1. As₃Se₂ [R3̄m]: r2SCAN, with independent particles film's extinction coefficient k at 193 nm 1.97, film's refractive index n at 193 nm 0.79
2. Nd₄Cd₁₅S₂₁ [P31m]: r2SCAN with the gap of HSE06, with independent particles film's extinction coefficient k at 193 nm 1.29, film's refractive index n at 193 nm 2.37
3. ScGaTi₂Ta₂O₁₂ [Cmm2]: r2SCAN with the gap of HSE06, with independent particles film's extinction coefficient k at 193 nm 0.96, film's refractive index n at 193 nm 2.46
4. GaHfNbO₆ [I4̄]: r2SCAN with the gap of HSE06, with independent particles film's extinction coefficient k at 193 nm 1.14, film's refractive index n at 193 nm 2.27
5. Ru₂GaGe [Fm3̄m]: r2SCAN+rVV10, with independent particles film's extinction coefficient k at 193 nm 1.72, film's refractive index n at 193 nm 2.77, thickness for an optical density of 3 at 193 nm 59 nm
6. MgNi₂Sc₇ON₇H₂ [Pmmm]: r2SCAN, with independent particles film's extinction coefficient k at 193 nm 1.54, film's refractive index n at 193 nm 2.23
7. CuNbO3 [C2/m]: r2SCAN+U with the gap of HSE06, with independent particles film's extinction coefficient k at 193 nm 1.26, film's refractive index n at 193 nm 2.05
8. HfIr3B4 [P63/m]: r2SCAN, with independent particles film's extinction coefficient k at 193 nm 2.06, film's refractive index n at 193 nm 2.12, thickness for an optical density of 3 at 193 nm 51 nm
9. Cs₄Dy₃BiSe₂S₆ [R3̄m]: r2SCAN with the gap of HSE06, with independent particles film's extinction coefficient k at 193 nm 1.30, film's refractive index n at 193 nm 2.18
10. Ta₃WNi₄B₄ [Pmm2]: r2SCAN, with independent particles film's extinction coefficient k at 193 nm 2.05, film's refractive index n at 193 nm 1.83, thickness for an optical density of 3 at 193 nm 52 nm
11. indium(III) nitride [P4₂/mnm]: r2SCAN with the gap of HSE06, with independent particles film's extinction coefficient k at 193 nm 1.14, film's refractive index n at 193 nm 2.01
12. Sr₂La₃Nb₃O₁₄ [C2]: r2SCAN with the gap of HSE06, with independent particles film's extinction coefficient k at 193 nm 1.15, film's refractive index n at 193 nm 2.23
13. Ta₂VN₃ [P6̄2m]: r2SCAN, with independent particles film's extinction coefficient k at 193 nm 1.70, film's refractive index n at 193 nm 2.54, thickness for an optical density of 3 at 193 nm 60 nm
14. Hf2Zr2C3Cl2 [P-3m1]: r2SCAN+D4, with independent particles film's extinction coefficient k at 193 nm 1.43, film's refractive index n at 193 nm 2.28
15. SnSi₄Se₆S₄ [I4̄]: r2SCAN with the gap of HSE06, with independent particles film's extinction coefficient k at 193 nm 1.27, film's refractive index n at 193 nm 2.31
16. trirutile zinc tantalate: r2SCAN with the gap of HSE06, with independent particles film's extinction coefficient k at 193 nm 1.47, film's refractive index n at 193 nm 2.66
17. HfGeBr₃Cl₃ [R3]: r2SCAN with the gap of HSE06, with independent particles film's extinction coefficient k at 193 nm 1.22, film's refractive index n at 193 nm 1.76
18. Cu₇Ag [Fm3̄m]: r2SCAN, with independent particles film's extinction coefficient k at 193 nm 1.52, film's refractive index n at 193 nm 1.02
19. Sn₃WO₆ [C2/m]: r2SCAN with the gap of HSE06, with independent particles film's extinction coefficient k at 193 nm 1.13, film's refractive index n at 193 nm 2.32
20. alpha-manganese(II) sulfide [Fm3̄m]: r2SCAN with the gap of HSE06, with independent particles film's extinction coefficient k at 193 nm 1.49, film's refractive index n at 193 nm 2.34
21. CaAgI₃ [C2/m]: r2SCAN with the gap of HSE06, with independent particles film's extinction coefficient k at 193 nm 0.94, film's refractive index n at 193 nm 2.29
22. YScN₂ [R3̄m]: r2SCAN with the gap of HSE06, with independent particles film's extinction coefficient k at 193 nm 1.18, film's refractive index n at 193 nm 2.66
23. antimony(III) oxyfluoride [P2₁/c]: r2SCAN+rVV10 with the gap of HSE06, with independent particles film's extinction coefficient k at 193 nm 0.75, film's refractive index n at 193 nm 2.30
24. Os₂AgB₃ [P3̄m1]: r2SCAN+rVV10, with independent particles film's extinction coefficient k at 193 nm 1.97, film's refractive index n at 193 nm 2.02, thickness for an optical density of 3 at 193 nm 54 nm